[r2SCAN molecular dynamics] monoclinic HfO2(-111), OH-terminated with 2.3 terminal and 2.3 bridging groups per nm², where Br substitutes for OH at 0.8 per nm², recoil ejection of Br from the surface, one trajectory with 5.641 eV imparted along the outward normal to the topmost atom, Br, held to the surface by 3 Br-Hf bonds, 1.31 nm² surface cell at 0 K: kinetic energy of the Br along the normal (at 14.8 fs) = 5.17 eV, kinetic energy of the Br along the normal (at 29.8 fs) = 4.50 eV, kinetic energy of the Br along the normal (at 44.8 fs) = 3.96 eV, kinetic energy of the Br along the normal (at 61.3 fs) = 3.53 eV, kinetic energy of the Br along the normal (at 79.3 fs) = 3.17 eV